DFT results

At the RPBE//r²SCAN+rVV10 level, the ligand transfer F* + AlCl(CH3)2 → CH3* + AlFCl(CH3), which hands CH3 to a top Al atom (originally bonded to 3 O and 3 F; already with 1 CH3 in place of as many F) on fluorinated (0001)-oriented alpha-phase Al₂O₃, fluorine areal density 15.3×10¹⁴ cm⁻² (1.37 nm² cell) (remark: not checked against measurements) shows an E_ads of the reactant prior to reaction (more negative = stronger binding) of 0.23 eV and an energy change of reaction at infinite separation of reactants and products, using the lowest-energy form of the surface found of 1.45 eV.
At the HSE06-D3(BJ)//r²SCAN+rVV10 level, the etch step CF3I(g) → CF3 (on 2 Mg and 1 O) + I (on 2 Mg), with the surface's Mg-O parted (CF3I breaking its C-I bond) on bare MgO(100) (1.41 nm² cell) (remark: not checked against measurements) shows an E_ads = E(surface + reactant) − E(surface) − E(reactant) of -0.55 eV and an E(product) − E(separated reactants) of -1.86 eV.
At the r²SCAN+rVV10 level, the reaction O-Sn(OMe)3* + H2O → O-Sn(OH)(OMe)2* + MeOH (co-reactant's ligand exchange; following O-H* + Sn(OMe)4 → O-Sn(OMe)3* + MeOH; the grafted Sn is bonded to one O and one OH of the surface) on wurtzite-phase ZnO(0001) ALD starting surface with 5.6 bridging hydroxyls (OH) per nm² (1.08 nm² cell) (remark: not checked against measurements; the polar slab has an unscreened field) shows an adsorption energy before reaction, E(adsorbed) − E(separated) of -1.31 eV, a reaction energy from separated reactants to separated products of -0.02 eV, a reaction energy from separated reactants to adsorbed products, before desorption of -0.70 eV and an E_des (product) of 0.67 eV.
According to r²SCAN+rVV10, the etch step (*N)2(*NH)SiF + HF(g) → (*N)(*NH)SiF2 + *NH (HF breaking the Si-N back bond (to *N)) on (0001) surface of β-Si₃N₄ terminated by OH (6.0 nm⁻²) and NH (6.0 nm⁻²) (1.50 nm² cell) (remark: not checked against measurements; the surface is metastable, as it has a lower form) has an E_ads = E(surface + reactant) − E(surface) − E(reactant) of -0.63 eV.
At the RPBE//r²SCAN+rVV10 level, the reaction O-Co(acac)2* + H2O → O-Co(OH)(acac)* + Hacac (co-reactant's ligand exchange; following O-H* + Co(acac)3 → O-Co(acac)2* + Hacac; the grafted Co is bonded to one O and one OH of the surface) on hydroxylated (101) surface of α-cristobalite SiO₂, 4.9 OH nm⁻², all single silanols (1.63 nm² cell) (remark: not checked against measurements; a structure isn't fully relaxed) shows an adsorption energy before reaction, E(adsorbed) − E(separated) of -0.54 eV, an overall reaction energy at the best site found, separated reactants to separated products of 0.54 eV and a reaction energy from separated reactants to adsorbed products, before desorption of 0.61 eV.
According to RPBE//r²SCAN+rVV10, the etch step (*C)3CH + H2O(g) → (*C)2CH(OH) + *CH (H2O breaking the C-C back bond) on diamond(111) surface with a full monolayer of H, one per top C atom (0.88 nm² cell) (remark: not checked against measurements) has an E_ads = E(surface + reactant) − E(surface) − E(reactant) of 0.03 eV, an E(product) − E(separated reactants) of 6.00 eV and an energy change on forming the product from the separated reactants at the most favourable site identified of 5.91 eV.
At the r²SCAN+rVV10 level, the etch step *In + *AsH2 + HF(g) → *In-F + AsH3(g) (HF turning AsH2 into AsH3, with its F going to In; once the site has reacted with 2 HF) on bare In₀.₅Ga₀.₅As(110) slab (1.46 nm² cell) (remark: not checked against measurements; the alloy is an ordered stand-in) shows an E_ads = E(surface + reactant) − E(surface) − E(reactant) of -0.62 eV, a reaction energy from separated reactants to separated products of -0.06 eV, a reaction energy from separated reactants to adsorbed products of -1.05 eV and an energy required to desorb the volatile reaction product of 0.99 eV.
According to r²SCAN+rVV10, the ligand transfer F* + SOCl2 → Cl* + SOFCl, which hands Cl to a top Ga atom (originally bonded to 5 F) on fivefold-coordinated site on GaF₃(011̄2) (2.01 nm² cell) (remark: not checked against measurements) has an E_ads of the reactant prior to reaction (more negative = stronger binding) of -1.42 eV and a reaction energy from the separated reactants to the adsorbed products, before desorption of -0.80 eV.
According to r²SCAN+rVV10, the etch step (*Ge)GeF3 + Br2(g) → *GeBr + GeBrF3(g) (Br2 breaking the last Ge-Ge back bond; once the site has reacted with 2 F2) on Ge(111) with one F bonded to every outermost Ge atom (1.25 nm² cell) (remark: not checked against measurements; an adsorbed atom starts beneath the surface) has an E_ads of the reactant prior to reaction (more negative = stronger binding) of -0.36 eV and a reaction energy from the separated reactants to the separated products of -1.70 eV.
According to HSE06-D3(BJ)//r²SCAN+rVV10 with a ωB97M-V cluster correction, the reaction Si-H* + AlMeCl2 → Si-AlCl2* + CH4 (ligand exchange on a hydrogen-ended surface) on H/Si(100)-(2×1) with one H at each end of every dimer (1.18 nm² cell) (remark: not checked against measurements) has an E(pre-reaction complex) − E(surface) − E(gas-phase reactant) of -0.73 eV, a reaction energy from separated reactants to separated products of -0.60 eV, a reaction energy from isolated reactants to adsorbed products (before desorption) of -0.80 eV and an energy cost of releasing the product molecule from the surface into the gas phase of 0.20 eV.
According to ωB97M-V//r²SCAN+rVV10, the reaction NH3(g) + CH3* → NH2* + CH4(g) (exchange with a surface group; the molecule's H atom bonds to the surface group's C atom, and the rest of the molecule stays on the surface) at a surface Ga atom on clean GaN(101̄0) apart from one Sc atom occupying the nearest like top-layer site not bonded to the site (a neighbouring N bears H, 1.32 nm² cell) (remark: not checked against measurements) has an adsorption energy before reaction, E(adsorbed) − E(separated) of -1.57 eV, a reaction energy from separated reactants to separated products of -1.16 eV, a reaction energy from separated reactants to adsorbed products, before desorption of -1.55 eV and an E_des (product) of 0.40 eV.
At the r²SCAN+rVV10 level, the etch step *Ga + *OH + HI(g) → *Ga-I + H2O(g) (HI turning OH into H2O) on hydroxylated β-Ga₂O₃(010) with 5.8 μ1-OH and 5.8 μ-OH per nm² (1.37 nm² cell) (remark: not checked against measurements) shows an E_ads = E(surface + reactant) − E(surface) − E(reactant) of -0.42 eV, a reaction energy from separated reactants to separated products of -0.01 eV, an energy of the separated products relative to the separated reactants for the best site found of -0.70 eV and a reaction energy from separated reactants to adsorbed products of -1.42 eV.